First-principles data

According to GGA-PBEsol, Li2PbHfSe4 in Pmm2 has a hole mass (harmonic mean over directions) of 0.465 m_e. At the GGA-PBEsol level, CuP2 in P21/c (+1.6% uniaxial strain along [010]) (remark: doubtful) shows a hole mass (harmonic mean over directions) of 0.412 m_e. At the DFT-LDA level, monoclinic ordered Mg$_{0.25}$Cd$_{0.5}$Zn$_{0.25}$Te in Cm (+1% uniaxial strain along [001]) shows a hole mass (harmonic mean over directions) of 0.183 m_e. At the PW91 level, orthorhombic ordered Sn$_{2.25}$Si$_{0.75}$O$_{4}$ in C222 shows a hole mass (harmonic mean over directions) of 1.729 m_e. According to GGA-PBEsol, tetragonal CsPbBrCl$_{2}$ in P4/mmm (+2.25% uniaxial strain along [001]) has a hole mass (harmonic mean over directions) of 0.173 m_e, an energy relative to the unstrained cell of 2.676 meV/atom and a uniaxial stress, positive in tension of 1.040 GPa. According to AM05, tetragonal Li$_{2}$SnBr$_{4}$Cl$_{2}$ in I4/mmm (remark: doubtful) has a hole mass (harmonic mean over directions) of 1.240 m_e. At the GGA-PBEsol level, ScGaZnO4 in R3m (remark: doubtful) shows a hole mass (harmonic mean over directions) of 1.272 m_e. At the GGA-PBE level, tetragonal ordered Mg$_{0.5}$Zn$_{0.5}$O in P$\bar{4}$m2 (-2.4% biaxial strain in the (110) plane) shows a hole mass (harmonic mean over directions) of 0.791 m_e, an energy relative to the unstrained cell of 5.301 meV/atom and a mean in-plane stress, positive in tension of -2.883 GPa. At the GGA-PBEsol level, orthorhombic Hf$_{2}$Sn$_{3}$O$_{10}$ in Cmmm shows a hole mass (harmonic mean over directions) of 1.801 m_e. According to r²SCAN, orthorhombic ordered Tl$_{3}$Si$_{0.5}$Ge$_{0.5}$F$_{7}$ in Cmmm (-1.2% biaxial strain in the (100) plane) (remark: doubtful) has a hole mass (harmonic mean over directions) of 1.184 m_e. At the TASK level, TaVMoO8 in Cm (at 10 GPa) shows a hole mass (harmonic mean over directions) of 1.966 m_e. According to GLLB-SC, trigonal ordered ZnSe$_{0.5}$Te$_{0.5}$ in P3m1 (-3.6% uniaxial strain along [0001], other dimensions held) has a hole mass (harmonic mean over directions) of 0.305 m_e. According to GGA-PBEsol, Cd3ZnSe4 in Cm (+2% biaxial strain in the (010) plane) has a hole mass (harmonic mean over directions) of 0.144 m_e, an energy relative to the unstrained cell of 4.999 meV/atom and a mean in-plane stress, positive in tension of 1.634 GPa. At the GGA-PBEsol level, defect chalcopyrite CdGa$_{2}$Se$_{4}$ (-1% biaxial strain in the (001) plane) shows a hole mass (harmonic mean over directions) of 0.263 m_e, an energy relative to the unstrained cell of 0.781 meV/atom and a mean in-plane stress, positive in tension of -0.431 GPa. At the SCAN level, orthorhombic ordered Ga$_{0.5}$Al$_{0.5}$P$_{0.75}$As$_{0.25}$ in Amm2 (+3.6% shear strain between [001] and [010]) shows a hole mass (harmonic mean over directions) of 0.293 m_e, an energy relative to the unstrained cell of 5.688 meV/atom and a shear stress of 2.385 GPa. According to PBE+D3(BJ), rhombohedral ordered InSe$_{0.5}$S$_{0.5}$ in R3m has a hole mass (harmonic mean over directions) of 0.170 m_e.